Calculated properties

O16Ti3W5 (No. 1) | r2SCAN | ΔHf: -2.37 eV per atom